Calculated properties

Formula; Symmetry; System; Functional; Remark; Result; measured
Pd7Ta6; #166; -; DFT-r2SCAN; -; "mass density 14.40 g/cm3; average nearest-neighbor distance ⟨dNN⟩ 2.660 angstrom; a-axis length 5.163 angstrom; unit-cell parameter c 27.43 angstrom; mean first-shell distance ⟨R⟩ for the Pd site 2.780 angstrom"; -
NaCl-type tin selenide; -; -; DFT-PBEsol; -; "mass density 6.237 g/cm3; average nearest-neighbor distance ⟨dNN⟩ 2.974 angstrom; a-axis length 5.949 angstrom; minimum distance from Sn to any other atom 2.974 angstrom"; "a = 6.02 Å (halite, 298 K); SnSe (orthorhombic, Pnma): density = 6.18 g/cm³"
ordered AgIn0.5Ga0.5Se0.5Te1.5; #1; P1 order with 50% unlike pairs; DFT-r2SCAN; -; "mass density 5.792 g/cm3; average nearest-neighbor distance ⟨dNN⟩ 2.611 angstrom; a-axis length 7.690 angstrom; cell length b 7.697 angstrom; unit-cell parameter c 8.844 angstrom"; -
ordered CdSe0.25S0.75; #65; -; DFT-r2SCAN; -; "mass density 6.171 g/cm3; average nearest-neighbor distance ⟨dNN⟩ 2.743 angstrom; a-axis length 7.806 angstrom; cell length b 11.04 angstrom; unit-cell parameter c 3.903 angstrom; average of the 6 shortest interatomic distances from the Cd site 2.760 angstrom"; -
Ba2Pt2Pd2As3; I-4m2; -; DFT-r2SCAN; -; "mass density 9.196 g/cm3; average nearest-neighbor distance ⟨dNN⟩ 2.705 angstrom; a-axis length 4.427 angstrom; unit-cell parameter c 20.31 angstrom; mean first-shell distance ⟨R⟩ for the As site 2.607 angstrom"; -
Al2SrP2; #194; -; DFT-r2SCAN; -; "mass density 2.969 g/cm3; average nearest-neighbor distance ⟨dNN⟩ 2.570 angstrom; a-axis length 3.900 angstrom; unit-cell parameter c 17.29 angstrom; average of the 6 shortest interatomic distances from the Sr site 3.057 angstrom"; -
Ag3Ni; #129; -; DFT-PBEsol; -; "mass density 10.54 g/cm3; average nearest-neighbor distance ⟨dNN⟩ 2.674 angstrom; a-axis length 2.846 angstrom; unit-cell parameter c 14.87 angstrom; mean first-shell distance ⟨R⟩ for the Ag site 2.838 angstrom"; -
GaIn3NAs3; #160; -; DFT-r2SCAN; -; "mass density 5.612 g/cm3; average nearest-neighbor distance ⟨dNN⟩ 2.432 angstrom; a-axis length 4.078 angstrom; unit-cell parameter c 40.25 angstrom; average of the 4 shortest interatomic distances from the Ga site 2.408 angstrom"; -
Ni4YMg; #216; +2% uniaxial strain along [110]; DFT-r2SCAN; -; "mass density 6.856 g/cm3; average nearest-neighbor distance ⟨dNN⟩ 2.566 angstrom; minimum first-shell distance around Mg 2.830 angstrom; maximum first-shell Mg–neighbour separation r_max 3.025 angstrom; mean transverse strain ε_trans -0.581 %"; -
FeYC2; #38; -; DFT-PBEsol; -; "mass density 5.939 g/cm3; average nearest-neighbor distance ⟨dNN⟩ 1.818 angstrom; a-axis length 3.608 angstrom; cell length b 4.497 angstrom; unit-cell parameter c 5.816 angstrom; average of the 14 shortest interatomic distances from the Y site 2.756 angstrom"; -
Ti2ZrC; #65; -; DFT-r2SCAN; -; "mass density 5.174 g/cm3; average nearest-neighbor distance ⟨dNN⟩ 2.160 angstrom; a-axis length 4.707 angstrom; cell length b 8.765 angstrom; unit-cell parameter c 3.095 angstrom; average of the 2 shortest interatomic distances from the Zr site 2.354 angstrom"; -
Ni2PtGe; #119; -; DFT-r2SCAN; -; "mass density 12.78 g/cm3; average nearest-neighbor distance ⟨dNN⟩ 2.588 angstrom; a-axis length 3.741 angstrom; unit-cell parameter c 7.153 angstrom; average of the 12 shortest interatomic distances from the Ge site 2.607 angstrom"; -
BiTi; #221; -; DFT-r2SCAN; -; "mass density 9.860 g/cm3; average nearest-neighbor distance ⟨dNN⟩ 3.040 angstrom; a-axis length 3.510 angstrom; average of the 8 shortest interatomic distances from the Ti site 3.040 angstrom"; -
Al3Pt2Ce; #191; -; DFT-PBEsol; -; "mass density 9.624 g/cm3; average nearest-neighbor distance ⟨dNN⟩ 2.693 angstrom; a-axis length 5.395 angstrom; unit-cell parameter c 4.184 angstrom; average of the 6 shortest interatomic distances from the Pt site 2.608 angstrom"; -
zavaritskite (bismuth oxyfluoride); -; -; DFT-PBEsol; -; "mass density 8.949 g/cm3; average nearest-neighbor distance ⟨dNN⟩ 2.417 angstrom; a-axis length 3.970 angstrom; unit-cell parameter c 5.744 angstrom; average of the 8 shortest interatomic distances from the Bi site 2.455 angstrom"; density = 9.21 g/cm³ (zavaritskite, from X-ray cell), a = 3.747, c = 6.226 Å (tetragonal, E0_1 type)
CdSnTe2; #160; -; DFT-r2SCAN; -; "mass density 5.007 g/cm3; average nearest-neighbor distance ⟨dNN⟩ 2.895 angstrom; a-axis length 4.553 angstrom; unit-cell parameter c 26.95 angstrom; average of the 4 shortest interatomic distances from the Sn site 3.167 angstrom"; -
Nb4N3; #166; -; DFT-r2SCAN; -; "mass density 8.183 g/cm3; average nearest-neighbor distance ⟨dNN⟩ 2.180 angstrom; a-axis length 3.111 angstrom; unit-cell parameter c 30.05 angstrom; mean first-shell distance ⟨R⟩ for the Nb site 2.195 angstrom"; NbN0.75 (alloy, tetragonal, I4/mmm): density = 8.32 g/cm³ (300 K, 42.9 at.% N)
Cd2La2Ge; #63; -; DFT-r2SCAN; -; "mass density 6.724 g/cm3; average nearest-neighbor distance ⟨dNN⟩ 2.958 angstrom; a-axis length 4.300 angstrom; cell length b 28.54 angstrom; unit-cell parameter c 4.630 angstrom; average of the 3 shortest interatomic distances from the Cd site 2.748 angstrom"; -
Hg3S2Se; #160; -; DFT-r2SCAN; -; "mass density 7.580 g/cm3; average nearest-neighbor distance ⟨dNN⟩ 2.585 angstrom; a-axis length 4.250 angstrom; unit-cell parameter c 31.29 angstrom; average of the 4 shortest interatomic distances from the Hg site 2.605 angstrom"; -
Ag4ScCa2Ge3; #115; -; DFT-r2SCAN; -; "mass density 6.090 g/cm3; average nearest-neighbor distance ⟨dNN⟩ 2.734 angstrom; a-axis length 4.181 angstrom; unit-cell parameter c 12.08 angstrom; mean first-shell distance ⟨R⟩ for the Ag site 2.707 angstrom"; -
TiSi4C4Sn; #8; -; DFT-r2SCAN; -; "mass density 3.951 g/cm3; average nearest-neighbor distance ⟨dNN⟩ 1.911 angstrom; a-axis length 10.41 angstrom; cell length b 3.141 angstrom; unit-cell parameter c 8.781 angstrom; conventional unit cell angle β 106.9 deg"; -
Co4P6N12S; I-43m; -; DFT-HSE06; not the ground state; "mass density 3.768 g/cm3; average nearest-neighbor distance ⟨dNN⟩ 1.727 angstrom; a-axis length 8.183 angstrom; average of the 3 shortest interatomic distances from the Co site 2.030 angstrom"; -
Mg5Hg2S7; #119; -; DFT-PBEsol; -; "mass density 3.798 g/cm3; average nearest-neighbor distance ⟨dNN⟩ 2.468 angstrom; a-axis length 4.057 angstrom; unit-cell parameter c 39.70 angstrom; average of the 4 shortest interatomic distances from the Mg site 2.452 angstrom"; -
MnTl2F5; #123; -; DFT-PBEsol; -; "mass density 6.333 g/cm3; average nearest-neighbor distance ⟨dNN⟩ 2.165 angstrom; a-axis length 5.949 angstrom; unit-cell parameter c 4.139 angstrom; average of the 10 shortest interatomic distances from the Tl site 2.963 angstrom"; -
Cu7Rh3; #8; -; DFT-PBEsol; -; "mass density 10.31 g/cm3; average nearest-neighbor distance ⟨dNN⟩ 2.521 angstrom; a-axis length 15.50 angstrom; cell length b 2.614 angstrom; unit-cell parameter c 6.166 angstrom; conventional unit cell angle β 103.8 deg"; -
Pb3Nb2ZrO9; P-3m1; -; DFT-r2SCAN; -; "mass density 8.423 g/cm3; average nearest-neighbor distance ⟨dNN⟩ 2.189 angstrom; a-axis length 5.795 angstrom; unit-cell parameter c 7.067 angstrom; average of the 6 shortest interatomic distances from the Zr site 2.097 angstrom"; -
AgH4C2N3O2; #14; -; rVV10; -; "mass density 2.654 g/cm3; average nearest-neighbor distance ⟨dNN⟩ 1.212 angstrom; a-axis length 3.889 angstrom; cell length b 15.91 angstrom; unit-cell parameter c 8.914 angstrom; conventional unit cell angle β 107.7 deg"; -
Bi2BaSe6; #162; -; DFT-r2SCAN; -; "mass density 5.725 g/cm3; average nearest-neighbor distance ⟨dNN⟩ 2.731 angstrom; a-axis length 7.597 angstrom; unit-cell parameter c 5.972 angstrom; average of the 2 shortest interatomic distances from the Se site 2.752 angstrom"; -
MnTlCsCl4Br2; #119; -; DFT-HSE06; -; "mass density 4.142 g/cm3; average nearest-neighbor distance ⟨dNN⟩ 2.629 angstrom; a-axis length 7.366 angstrom; unit-cell parameter c 10.25 angstrom; average of the 12 shortest interatomic distances from the Tl site 3.674 angstrom"; -
NiPd5Al6; #71; -; DFT-r2SCAN; -; "mass density 7.537 g/cm3; average nearest-neighbor distance ⟨dNN⟩ 2.579 angstrom; a-axis length 4.273 angstrom; cell length b 6.054 angstrom; unit-cell parameter c 12.82 angstrom; average of the 12 shortest interatomic distances from the Al site 2.742 angstrom"; -
VNbCr2O8; #47; -; DFT-PBEsol; -; "mass density 5.147 g/cm3; average nearest-neighbor distance ⟨dNN⟩ 1.932 angstrom; a-axis length 2.946 angstrom; cell length b 6.377 angstrom; unit-cell parameter c 6.454 angstrom; average of the 6 shortest interatomic distances from the Cr site 1.933 angstrom"; -
Mo5Al3; #44; -; DFT-r2SCAN; -; "mass density 7.628 g/cm3; average nearest-neighbor distance ⟨dNN⟩ 2.644 angstrom; a-axis length 3.341 angstrom; cell length b 4.299 angstrom; unit-cell parameter c 17.00 angstrom; average of the 14 shortest interatomic distances from the Al site 2.887 angstrom"; -